Calculated properties

formula & symmetry & system & experimental value & theory & remark & result \\
\hline
Sr2Mg2Bi3 & C2/m & - & - & r2SCAN+rVV10 & - & bulk modulus 36 GPa \\
V6OsSi & Pm-3 & - & - & DFT-r2SCAN & - & shear modulus G 105 GPa; modulus of elasticity 273 GPa \\
Ti3SbH(211) & Pm-3m & - & - & DFT-r2SCAN & - & specific surface energy 1.5 J/m² \\
TaRh6In5 & Cmmm & - & - & DFT-r2SCAN & - & shear modulus G 69 GPa; modulus of elasticity 184 GPa \\
Ni4PdPt3(001) & P4mm & - & - & DFT-r2SCAN & on the Pd side of (001), with the saddle 0.10 eV below the gas & H2 dissociation barrier starting from the gas-phase molecule at the r2SCAN level 0 eV \\
RbErZnSe3 & Cmcm & Bi on Se's site & - & the study of a defect (r2SCAN+rVV10, against HSE06's band edges) & - & defect formation energy for a midgap Fermi level, minimized over the allowed atomic chemical potentials 1.59 eV \\
pyrochlore yttrium dititanate & - & - & density = 5.03 g/cm³ (pyrochlore, directly measured density) & DFT-r2SCAN & - & calculated density 4.98 g/cm^3; energy above the convex hull of competing phases 9 meV per atom; cohesion energy 7.05 eV/atom \\
Y2O2Se & P-3m1 & (01-11) surface & - & band alignment in G0W0 (on r2SCAN's bands) & - & E_vac − E_VBM (G0W0, lowest-energy surface) 6.19 eV; EA (G0W0, most stable surface) 2.26 eV \\
Ta3V3C & Fd-3m & - & - & DFT-r2SCAN & - & enthalpy of formation -0.3 eV/atom \\
CaIrCu & Imma & - & - & DFT-r2SCAN & - & shear modulus G 51 GPa; modulus of elasticity 133 GPa \\
Ti3CO3 & P21/m & - & - & DFT-r2SCAN & - & cell volume per atom 11 Å³ per atom \\
LiNiNbO4 & P4322 & - & - & r2SCAN+U & - & cell volume per atom 11 Å³ per atom \\